compound; symmetry; case; functional; remark; pair interaction energy E_int (negative values indicate attraction) [eV]
Hf2Nb16C15; C2/m; pair in the middle configuration; r2SCAN+rVV10+SOC; doubtful: it includes the strain energy of another functional's geometry; 0.031